Calculated properties

Ca₂AgAl₆ intermetallic in C2/m by r²SCAN (remark: metallic, and in good metals electrons carry most of the heat) → Pugh's ratio B/G 1.73, v_l 6.00 km/s, transverse wave speed c_T 3.43 km/s, average sound speed v_avg 3.81 km/s, T_Debye 416 K, κ_ph,min 0.96 W/(m·K)
Ni₄GaSn intermetallic in Pmc2₁ by r²SCAN → unscreened intraband plasma energy 3.04 eV, lowest of the three principal unscreened plasma energies 2.42 eV, lowest plasmon energy 16.62 eV, −ε_1/ε_2 at 633 nm 0.38, solar absorptance α_s (opaque) 39 %, luminous transmittance T_lum for a 10 nm thin film 33 %
Ta₂NbPt₃ intermetallic in Pmma by r²SCAN → C11 474 GPa, C12 133 GPa, C13 170 GPa, C22 490 GPa, C23 151 GPa, C33 467 GPa
C₁₁H₁₃NO₃S in P-1 by r²SCAN+rVV10 shifted to the HSE06 gap → photon energy at which the direct absorption coefficient reaches 1 μm⁻¹ 3.61 eV, calculated excess of the optical onset over the energy gap 0.01 eV, photon energy at which the direct absorption coefficient reaches 10 μm⁻¹ 3.66 eV, linear absorption coefficient (direct transitions, 589 nm) 0.00 per μm, maximum theoretical PV efficiency for a 0.5-micrometer-thick absorber (direct absorption only) 0.9 %
CoAsO₂Cl in P2₁/m by HSE → maximum absolute local magnetic moment on Co (atomic-sphere integration) 2.64 μB
radium chromium uranium oxide Ra₂CrUO₆ in Fm-3m by r²SCAN+U → hull distance 0.0 meV atom⁻¹, density ρ 9.33 g/cm^3
La3ScNi8 in R3m by r²SCAN → D(E_F) 0.51 per eV per atom
thorium copper gallium silicide Th₂Cu₄GaSi₃ in P-4m2 by r²SCAN → D(E_F) 0.26 per eV per atom